First-principles data

compound, symmetry, system, method, lattice constant a [Å], lattice parameter c [Å], ⟨d⟩ from the doped site to its 14 NNs [Å], change in average atomic volume [%]
Ru2Cu7Al3, P3m1, "Zn_Cu (next to 4 Al and 10 Cu), 3.57% Zn substitution", DFT-r2SCAN, 4.107, 10.28, 2.713, 0.399